Calculations on substitutional I on the Cl site (I_Cl) (next to 2 Cd and 2 Sr) in CdCl₂O₂PbSr [Cm] (on 1 of 8 sublattice sites) with MACE-MPA-0 (machine-learned potential) yield an energy of substitution of 1.07 eV.
With r²SCAN+rVV10, we obtain for Cd substituting for Ga (site 1 of 2) in InGaSe2 [R3m] (1 in 8) (remark: doubtful: it includes the strain energy of another functional's geometry) an energy of substitution of 0.91 eV.
Calculations on Pd substituting for Pt in PtAu3 [P-6m2] (1 in 9) with HSE06 yield an energy of substitution of -0.23 eV.
With LDA, we obtain for substitutional Hg on the Ag site (Hg_Ag) in Ag₂BeSnTe₄ [I4̄2m] (on 1 of 8 sublattice sites) (remark: doubtful: it includes the strain energy of another functional's geometry) an energy of substitution of -0.12 eV.
Calculations on substitutional Tl on the Al site (Tl_Al) in Al₂CNb₃ [P4₁32] (on 1 of 8 sublattice sites) with PBEsol yield an energy of substitution of 1.45 eV.
With optB88-vdW, we obtain for substitutional K on the Sr site (K_Sr) in Ca₂NSrZn [Pmmm] (on 1 of 6 sublattice sites) (remark: doubtful: it includes the strain energy of another functional's geometry) an energy of substitution of 1.39 eV.
Calculations on substitutional Ga on the Au site (Ga_Au) in As₂AuGe [I4̄2d] (on 1 of 8 sublattice sites) with MACE-MPA-0 (machine-learned potential) yield an energy of substitution of -0.80 eV.
With rMS-RPBEl, we obtain for substitutional As on the Te site (As_Te) (next to 3 Sb) in GeSb₂Se₂Te₂ [Cm] (on 1 of 12 sublattice sites) (remark: doubtful: it includes the strain energy of another functional's geometry) an energy of substitution of 0.31 eV.
With rVV10, we obtain for substitutional Zn on the Sn site (Zn_Sn) in 4H-S₂Sn (on 1 of 8 sublattice sites) an energy of substitution of 1.76 eV.
With WC, we obtain for substitutional Zn on the Al site (Zn_Al) (6-fold site) in AlGaMgO₄ [Cm] (on 1 of 8 sublattice sites) (remark: doubtful: it includes the strain energy of another functional's geometry) an energy of substitution of 5.72 eV.
With PBEsol, we obtain for substitutional Cu on the Rh site (Cu_Rh) (site 1 of 4) in Mg₂Rh₉Zn [P4/mmm] (on 1 of 36 sublattice sites) an energy of substitution of 0.09 eV.
With HSE06, we obtain for substitutional Rh on the Mo site (Rh_Mo) in A15 GeMo₃ [Pm3̄n] (on 1 of 24 sublattice sites) an energy of substitution of 0.62 eV.
With N12, we obtain for substitutional Fe on the Ir site (Fe_Ir) in AuIrRhZn₃Zr₃ [P3] (on 1 of 6 sublattice sites) (remark: doubtful: it includes the strain energy of another functional's geometry) an energy of substitution of 1.39 eV.
With HSE06, we obtain for substitutional Ru on the Ir site (Ru_Ir) in FeGaIrTi [F4̄3m] (on 1 of 8 sublattice sites) (remark: doubtful: it includes the strain energy of another functional's geometry) an energy of substitution of 1.00 eV.
With r2SCAN, we obtain for Ce substituting for Ba in cubic BaSnO3 [Pm-3m] (1 in 8) (remark: doubtful) an energy of substitution of -0.17 eV.
With r²SCAN+D3(BJ)-ATM, we obtain for substitutional Sb on the Hg site (Sb_Hg) in HgMg₂S₃ [Fdd2] (on 1 of 4 sublattice sites) (remark: doubtful: it includes the strain energy of another functional's geometry) an energy of substitution of 1.67 eV.
Calculations on substitutional C on the N site (C_N) (site 4 of 4) in GaN₇Sc₆ [C2/m] (on 1 of 21 sublattice sites) with HSE06 (remark: doubtful: it includes the strain energy of another functional's geometry) yield an energy of substitution of 4.57 eV.
Calculations on substitutional Sn on the Sb site (Sn_Sb) (site 2 of 3) in Al₆AsSb₅ [C2] (on 1 of 20 sublattice sites) with r2SCAN (remark: doubtful) yield an energy of substitution of 1.39 eV.
With r2SCAN, we obtain for substitutional Na on the Sr site (Na_Sr) in Ga₁₀PdSr₂ [I4/mmm] (on 1 of 4 sublattice sites) an energy of substitution of 1.63 eV.
With PBEsol, we obtain for substitutional In on the Ga site (In_Ga) (site 4 of 6) in ordered GaP₀.₅Sb₀.₅ [P1] (on 1 of 12 sublattice sites) an energy of substitution of 0.36 eV.
Calculations on substitutional Sn on the vanadium site (Sn_V) in AgNi₂S₄V [P4̄2m] (on 1 of 4 sublattice sites) with r2SCAN yield an energy of substitution of 4.36 eV.
With LDA+SOC, we obtain for substitutional Bi on the Si site (Bi_Si) in HfPdSi [Pnma] (on 1 of 8 sublattice sites) an energy of substitution of 2.70 eV.
With PBEsol, we obtain for substitutional Al on the Sn site (Al_Sn) (site 2 of 2) in Pd₁₂Sn₃Ta [P4/mmm] (on 1 of 6 sublattice sites) an energy of substitution of -0.62 eV.
With PET-MAD-S 1.6+D3(BJ) (machine-learned potential), we obtain for Bi substituting for As (site 2 of 3) in Ga4AlP2As3 [Imm2] (1 in 15) an energy of substitution of 1.63 eV.
With r2SCAN, we obtain for substitutional Zr on the Ti site (Zr_Ti) in In₃Ti₂ [P4/m] (on 1 of 12 sublattice sites) an energy of substitution of -0.47 eV.
Calculations on substitutional Rb on the Ba site (Rb_Ba) (site 2 of 2) in Ba₂MnO₃ [C2/c] (on 1 of 8 sublattice sites) with r²SCAN+rVV10 (remark: not the ground state; doubtful: it includes the strain energy of another functional's geometry) yield an energy of substitution of 1.96 eV.
Calculations on Pd substituting for Ir in Ir2CuZn5 [I4/mmm] (1 in 8) with PBEsol yield an energy of substitution of -0.61 eV.
Calculations on substitutional Co on the Cr site (Co_Cr) in CrMo₄Ta₃ [P4/mmm] (on 1 of 4 sublattice sites) with r²SCAN+rVV10 yield an energy of substitution of 0.30 eV.
With PBEsol, we obtain for substitutional Sn on the vanadium site (Sn_V) in Cr₄V₃ [R3̄] (on 1 of 12 sublattice sites) an energy of substitution of 1.41 eV.
Calculations on substitutional Ga on the Cu site (Ga_Cu) (site 1 of 2) in kesterite Cu₂GeS₄Zn (on 1 of 8 sublattice sites) with HSE06 (remark: doubtful: it includes the strain energy of another functional's geometry) yield an energy of substitution of 2.57 eV.
Calculations on substitutional Cu on the Ge site (Cu_Ge) (4-fold site) in Ge₃N₄ [I4₁/amd] (on 1 of 12 sublattice sites) with LDA (remark: doubtful: it includes the strain energy of another functional's geometry) yield an energy of substitution of 4.25 eV.
Calculations on substitutional Fe on the vanadium site (Fe_V) in Si₆TiV₂ [C222] (on 1 of 8 sublattice sites) with PBEsol yield an energy of substitution of 1.00 eV.